DFT results

GGA-PBEsol run on WMoRhRu [Pmmm] finished: bulk modulus = 314 GPa